RPBE//rev-vdW-DF2 run on reaction Mo(PhEt)* + O* → Mo* + cyclo[C(CH2CH3)CHCH(O)CHCHCH]* on Mo(111), PhEt: ethylbenzene (remark: this method puts whole depositions too far uphill) finished: reaction energy (each species adsorbed separately) = 2.02 eV